SrRhAl6 in P4/mmm by DFT (PBEsol) -> V/N 19.4 A^3/atom